{"formula": "interstitial H atom beneath the Al3Ti(110) surface with Al termination", "case": "1.4 hydrogen atoms per nm², in the most stable of the sites lying up to 2.15 Å under the surface", "xc": "RPBE on rescaled rev-vdW-DF2 geometries", "remark": "the same calculation in rev-vdW-DF2 missed its lab check on pure metals", "reaction energy ΔE for 1/2 H2(g) → absorbed H (ΔE < 0 exothermic) [eV]": 0.29, "energy relative to the adsorbed state H* [eV]": 0.28}